{"formula": "CrCu2Se4", "sg": "I-42m, No. 121", "xc": "r²SCAN+rVV10 and r²SCAN", "isotropic average of the electronic dielectric tensor": 11.04}
{"formula": "Al2SbP", "sg": "I-42d, No. 122", "xc": "r²SCAN+rVV10 and r²SCAN", "remark": "signs depend on the cell's orientation", "piezoelectric coefficient d14 [pC/N]": 0.8, "piezoelectric coefficient d36 [pC/N]": 0.9}
{"formula": "cubic SnSrO3", "sg": "Pm-3m, No. 221", "xc": "DFT (r2SCAN)", "band center of the strongest IR absorption [1/cm]": 703, "integrated molar absorption coefficient of the strongest IR band [km/mol]": 1666, "total integrated IR intensity [km/mol]": 3749, "highest polar longitudinal optical phonon frequency [1/cm]": 796}
{"formula": "Ca6Te5Se", "sg": "C2/m, No. 12", "case": "hole-type charge carriers", "xc": "HSE06 + spin-orbit coupling", "maximum PF/τ at 300 K [×10¹⁰ W/(m K² s)]": 5.0, "maximum PF/τ at 600 K [×10¹⁰ W/(m K² s)]": 14, "maximum PF/τ at 900 K [×10¹⁰ W/(m K² s)]": 23}
{"formula": "pyrochlore Mn2Sb2O7", "xc": "r²SCAN+U", "maximum phonon frequency [1/cm]": 880, "arithmetic mean of the phonon frequencies [1/cm]": 354, "Debye temperature from the mean phonon frequency [K]": 679, "largest gap in the phonon spectrum [1/cm]": 126, "E_ZPE [meV per atom]": 65.8, "specific heat capacity at constant volume cV (T = 298 K) [J g⁻¹ K⁻¹]": 0.452}
{"formula": "Mg2CaN2", "sg": "P-3m1, No. 164", "case": "hole-type charge carriers", "xc": "r²SCAN + spin-orbit coupling", "S at carrier concentration 1e+18 cm⁻³ and T = 300 K [μV K⁻¹]": 594, "S at carrier concentration 1e+19 cm⁻³ and T = 300 K [μV K⁻¹]": 400, "S at carrier concentration 1e+20 cm⁻³ and T = 300 K [μV K⁻¹]": 231, "S at carrier concentration 1e+21 cm⁻³ and T = 300 K [μV K⁻¹]": 109}
{"formula": "weberite-type GaMgAg2F7", "xc": "DFT (r2SCAN)", "energy above the convex hull [meV per atom]": 0.0, "cohesive energy Ec [eV/atom]": 4.05, "crystal density [g cm⁻³]": 5.19}
{"formula": "Pt2Mn", "sg": "I41/amd, No. 141", "xc": "DFT (r2SCAN)", "maximum phonon frequency [1/cm]": 227, "arithmetic mean of the phonon frequencies [1/cm]": 143, "Debye temperature from the mean phonon frequency [K]": 275, "largest gap in the phonon spectrum [1/cm]": 0, "E_ZPE [meV per atom]": 26.7, "specific heat capacity at constant volume cV (T = 298 K) [J g⁻¹ K⁻¹]": 0.161}
{"formula": "AlCdCuS3", "sg": "Cm, No. 8", "xc": "r²SCAN + spin-orbit coupling", "remark": "The undoped crystal's own electrons and holes change the coefficient by 10 μV/K or more up to 10¹⁸ per cm³ at 900 K, and the second set's often at heavier doping and lower temperature too. Those values hang on the gap, and on giving electrons and holes the same relaxation time. r2SCAN usually makes a gap too narrow. HSE06 gives these bands a gap of 1.93 eV", "Seebeck coefficient S of the undoped material in its most conductive direction at 600 K [μV K⁻¹]": -219, "Seebeck coefficient S of the undoped material in its most conductive direction at 900 K [μV K⁻¹]": -144, "Seebeck coefficient S of the undoped material at 600 K along the axis of second-highest conductivity [μV K⁻¹]": -795, "Seebeck coefficient S of the undoped material at 900 K along the axis of second-highest conductivity [μV K⁻¹]": -564, "intrinsic thermopower along the third most conductive direction at 600 K [μV K⁻¹]": -916, "intrinsic thermopower along the third most conductive direction at 900 K [μV K⁻¹]": -627}
{"formula": "RuIn3", "sg": "P42/mnm", "xc": "DFT (r2SCAN)", "V/N [Å3/atom]": 22.5}
{"formula": "RhNbGe", "sg": "F-43m, No. 216", "case": "T/K = 600", "xc": "DFT (r2SCAN)", "cubic-to-harmonic force ratio in percent at classical thermal displacements": 17, "% of heat-carrying phonon scattering from 4ph processes": 10, "wave-like tunneling share of κL in percent": 1}
{"formula": "LuRbSe2", "sg": "R-3m, No. 166", "case": "negative charge carriers (e⁻)", "xc": "HSE06 + spin-orbit coupling", "S at carrier concentration 1e+18 cm⁻³ and T = 300 K [μV K⁻¹]": -520, "S at carrier concentration 1e+19 cm⁻³ and T = 300 K [μV K⁻¹]": -324, "S at carrier concentration 1e+20 cm⁻³ and T = 300 K [μV K⁻¹]": -144, "S at carrier concentration 1e+21 cm⁻³ and T = 300 K [μV K⁻¹]": -38}